{"compound": "amorphous InGaZnO4", "system": "O atom (neighbours Ga at 1.93 Å (which has 4 O), Zn at 1.96 Å (3 O), In at 2.13 Å (5 O), In at 2.48 Å (5 O); 2.03 Å from the defect) at an O vacancy (charge +2; the missing O was bonded to 2 In and 1 Zn; nearest metals In at 1.9 Å, In at 2.3 Å, Zn at 2.4 Å, Ga at 3.4 Å and Ga at 3.5 Å), 1 eV broadening, energy scale calibrated to ZnO's measured peak", "method": "r²SCAN with half a core hole", "remark": "not checked against measurements; a learned potential made the glass; includes a lasting rearrangement of the glass", "X-ray absorption cross-section σ at O K-edge peak 1 of 2 [Mb]": 1.03, "O K-edge XAS peak cross-section (peak 2 of 2) [Mb]": 1.12}
{"compound": "amorphous Ga2O3", "system": "O atom (neighbours Ga at 1.84 Å (which has 4 O), Ga at 1.89 Å (4 O), Ga at 2.01 Å (6 O)), defect-free, quenched sample 3, 1 eV broadening, energy scale calibrated to ZnO's measured peak", "method": "r²SCAN with a full core hole", "remark": "not checked against measurements; a learned potential made the glass", "X-ray absorption cross-section σ at O K-edge peak 1 of 4 [Mb]": 1.08, "O K-edge XAS peak cross-section (peak 2 of 4) [Mb]": 0.95, "σ_abs at the 3rd of 4 O K-edge peaks [Mb]": 0.91, "O K-edge NEXAFS peak height (absolute cross section, 4th of 4 peaks) [Mb]": 0.37}